Calculated properties

Ir<sub>3</sub>Ni<sub>5</sub>Si<sub>8</sub> (iridium nickel silicide) (space group Cm), Ru atom occupying an Ir lattice site (6-fold site), 1/6 substitution by r2SCAN+SOC → density of states within about 0.4 eV of the Fermi level 0.214 states/eV per atom
W2S2SeTe (space group Cm) by PET-OMat-S+D3(BJ) (machine-learned potential) (remark: without LO-TO splitting) → top optical phonon 413 cm⁻¹
NbTi<sub>2</sub>SiC<sub>4</sub> (space group P3m1) by PET-OMAD-S (machine-learned potential) → energy of formation -0.06 eV per atom
ordered Sn<sub>0.25</sub>Si<sub>0.75</sub> (space group P3m1), neutral Si vacancy (site 5 of 9), 48 atoms/cell by DFT (PBEsol) → density of states within about 0.4 eV of the Fermi level 0.152 states/eV per atom
Y<sub>5</sub>Ge<sub>3</sub> (yttrium germanide) (space group P6<sub>3</sub>/mcm) by DFT-LDA → density of states within about 0.4 eV of the Fermi level 0.645 states/eV per atom
ScAgP<sub>2</sub>O<sub>7</sub> (space group C2), neutral O vacancy (site 3 of 4), 33-atom supercell, referenced to the pure elements by DFT (PBEsol) → defect formation energy 4.22 eV
Y<sub>2</sub>Sc<sub>2</sub>BBr<sub>5</sub> (space group C2/m), neutral antisite Sc on the Y sublattice, 30 atoms/cell by r2SCAN+rVV10 → density of states within about 0.4 eV of the Fermi level 0.386 states/eV per atom
intermetallic TiNbMnRu (space group F-43m), (110) face, film 8.6 angstroms in thickness by HSE06 hybrid DFT (remark: doubtful: a missing or small moment may come from starting with too little spin, or none) → work function 4.60 eV
ordered Cd<sub>0.5</sub>Zn<sub>0.5</sub>Se<sub>0.25</sub>Te<sub>0.75</sub> (space group C2), Sb atom occupying a Te lattice site (site 1 of 2), 1/12 substitution by r2SCAN meta-GGA → substitution energy 1.83 eV
RbMgCrF<sub>6</sub> (rubidium magnesium chromium fluoride) (space group P312), (11-20) face, film 7.8 angstroms in thickness by DFT (PBEsol) → surface energy 0.65 J/m²
ordered Ba<sub>2</sub>Hf<sub>0.5</sub>Zr<sub>0.5</sub>O<sub>4</sub> (space group Cmmm) by SCAN → hole mass (harmonic mean over directions) 1.541 m_e
ordered Cd<sub>0.25</sub>Hg<sub>0.75</sub>Te (space group R3m) by r2SCAN meta-GGA → lattice constant a 4.652 Å, lattice constant c 45.48 Å